DFT results

When Ca2 P1 Y1 [Pnma, #62] is calculated with r2SCAN, the net magnetic moment μ is 0.00 μ_B/atom.

We ran r²SCAN+U on Fe1 Li2 O3 [C2/m, #12] and found that its bulk elastic modulus is 108 GPa.

We ran r2SCAN on Hf1 Si6 [Cmcm, #63] and found that its ρ is 4.49 g/cc, its formation energy with respect to competing phases is 494 meV per atom, its atomisation energy per atom is 4.66 eV atom⁻¹ and its total DOS at the Fermi energy is 0.50 per eV per atom.

In experiments on MoN (phase not stated), the formation enthalpy is -70 kJ/mol. When MoN (molybdenum mononitride) [P-43m, #215] is calculated with r2SCAN, the formation energy from the elements is -0.34 eV atom⁻¹.

We ran r2SCAN on Ba1 La1 O6 V2 [P4/mmm, #123] (remark: the magnetic order is undecided) and found that its largest site-resolved magnetic moment is 1.10 μB, its saturation magnetisation μ_0M_s is 0.00 T and its magnitude of the spin polarisation P at the Fermi energy is 0.00 %.

When Ga2 Ge1 Ni3 [P6/mmm, #191] is calculated with r2SCAN, the mean atomic volume is 13.9 Å^3/atom.

When AgCO2F2 [P21/c] is calculated with r2SCAN, the mean atomic volume is 13.7 Å^3/atom.

When ZnAl2B2ON4 [P21] is calculated with r2SCAN, the mean atomic volume is 9.5 Å^3/atom.

When Ta3Sb4 [C2/m] is calculated with r²SCAN+rVV10, the ρ is 11.51 g/cc, the formation energy with respect to competing phases is 157 meV per atom, the atomisation energy per atom is 5.23 eV atom⁻¹ and the total DOS at the Fermi energy is 0.39 per eV per atom.

When As3 Ti5 [P4/nmm, #129] is calculated with the learned potential PET-MAD, at its own relaxed structure and not DFT's, the MLIP-relaxed volume is 16.33 Å^3/atom, the E_f (MLIP energies, MLIP-relaxed geometries) is -0.952 eV atom⁻¹ and the ML-potential decomposition energy (negative if stable, all structures relaxed with the same potential) is 86 meV per atom.

We ran r²SCAN+rVV10 on ScAlZrSe5 [P21/m] and found that its calculated bandgap is 1.30 eV.

When B2 F5 O2 Sb1 [P-1, #2] is calculated with r2SCAN, the calculated bandgap is 5.73 eV.

In experiments on GeSe (Pnma), the density is 5.6 g/cm³. When GeSe (germanium monoselenide) [Pm, #6] is calculated with optB86b-vdW, the ρ is 5.38 g/cc and the formation energy with respect to competing phases is 23 meV per atom.

When Li1 Na1 S1 [Pnma, #62] is calculated with r²SCAN+rVV10, the mean atomic volume is 16.8 Å^3/atom.

We ran r2SCAN on Ba3 O5 Zn2 [P-1, #2] and found that its ρ is 5.86 g/cc, its formation energy with respect to competing phases is 27 meV per atom and its atomisation energy per atom is 4.68 eV atom⁻¹.

We ran r2SCAN on the (110) surface of SrMo8O12 [P4/mnc] and found that its surface energy is 1.02 J/m^2.